Simulation summary

[HSE06] trigonal In2Ga3Al3P8 (P3m1) (remark: doubtful): conduction-band effective mass = 0.32 mₑ
[MS-PBEl] Si2H2Cl4 (P21/c), +0.5% uniaxial strain along [001] (remark: doubtful): conduction-band effective mass = 2.02 mₑ
[SCAN] tetragonal ordered AlP0.2Sb0.8 (I-4) (remark: doubtful): conduction-band effective mass = 0.33 mₑ
[BEEF-vdW] monoclinic Li4Sr4As3P (Pm), at 2 GPa: conduction-band effective mass = 0.51 mₑ
[LDA] SbInF6 (R-3) (remark: doubtful: it relaxed to a cell whose proportions differ from the given one's by over 8%): conduction-band effective mass = 0.62 mₑ
[r2SCAN] orthorhombic InAl2B2Sb4P (Imm2), on the lattice of InAl2B2Sb4As: conduction-band effective mass = 0.20 mₑ
[PBEsol] cubic SnS2 (Fd-3m), +2.4% shear strain between [001] and [110]: conduction-band effective mass = 0.39 mₑ
[PBEsol] hexagonal ScBiIn2O6 (P-6m2): conduction-band effective mass = 0.45 mₑ